Computed values

crystal, space group, case, functional, remark, result, experiment
SnSb2S2Te2, R-3m, "neutral Sn-on-Te antisite, 28-atom cell, from the pure elements", PET-OMat-S (machine-learned potential), -, defect formation energy -0.82 eV, -
WPtPd, Imm2, under -1.2% of biaxial strain in the (001) plane (on the ordered crystal's own axes), BLYP, -, D(E) averaged from about 0.4 eV below to about 0.4 eV above EF 0.530 states/eV per atom, -
Be3ZnO4 (010), Amm2, 6.8 Å film, PBE+D3, -, ionization potential (IP) 4.31 eV, -
TaNbCN, P3m1, -, MACE-MPA-0 (machine-learned potential), -, second-order elastic constant C44 61.23 GPa, -
InCu3O2 (0001), R-3m, 13.1 Å film, DFT-PBE, -, E_vac − E_CBM 3.88 eV, -
TaW3Mo2, Cm, -, r2SCAN+rVV10, -, D(E) averaged from about 0.4 eV below to about 0.4 eV above EF 0.402 states/eV per atom, -
zinc-blende GaSb, F-43m, "(110) surface, 8.8 Å film", TPSS, -, computed smallest valence-to-conduction band gap at the same k-point 0.946 eV, "bulk GaSb (sphalerite, F-43m): band gap = 0.7 eV"
chalcopyrite-type zinc germanium phosphide (110), -, 7.8 Å film, PET-OMat-S+D3(BJ) (machine-learned potential), -, γ_surf 1.03 J/m2, -
ScGe2SbTe5, P3m1, "neutral Sc-on-Ge antisite (site 2 of 2), 36-atom cell, from the pure elements", DFT (LDA), doubtful: it includes the strain energy of another functional's geometry, defect formation energy -1.98 eV, -
rutile tin dioxide, -, "neutral native O interstitial (O_{i}), 24-atom cell, Sn-rich", DFT-PBE, -, defect formation energy 4.90 eV, -
ScAlPb4Nb2O12, Amm2, -, TPSS, doubtful: it includes the strain energy of another functional's geometry, mixing energy relative to ScPb2NbO6 and AlPb2NbO6 in the Pmm2 structure -11.04 meV per atom, -
AlBN2, P3m1, "(11-20) surface, 8.6 Å film", DFT (LDA), -, E_vac − E_CBM 2.54 eV, -
RuIrCo, P3m1, -, DFT (LDA), doubtful, magnetic moment per atom 0.43 μ_B/atom, -
Au5Ag, C2/m, -, DFT-PBEsol, -, shortest nearest-neighbor distance 2.867 angstrom, -
tetragonal dimanganese arsenide, P4/nmm, -, DFT-r2SCAN, -, D(E) averaged from about 0.4 eV below to about 0.4 eV above EF 0.575 states/eV per atom; spin polarization near the Fermi level -12.59 %; largest local magnetic moment (spin contribution) 3.956 μB, "ordered moment = 3.7 μB (Cu2Sb (C38) type, for Mn, 298 K, A site, neutron diffraction)"
TiO2 (titanium dioxide), Pnma, "(010) face, 3.8 Å film", DFT-PBE, -, mean distance to the closest neighbouring atom 1.823 angstrom; slab thickness between the outermost nuclei 2.352 angstrom; shortest nearest-neighbor distance 1.818 angstrom, -